First-principles data

According to vdW-DF-C09, CaF2 (Pnma) has a calculated E$_{gap}$ of 7.76 eV. Experiment gives CaF2 (Fm-3m) a band gap of 11.8 eV (indirect).
At the WC level, a (100) slab of Ge1 Pd1 Pt1 Si1 (Pmn2$_{1}$, #31) (7.2 Å film) shows a calculated E$_{gap}$ of 0.00 eV.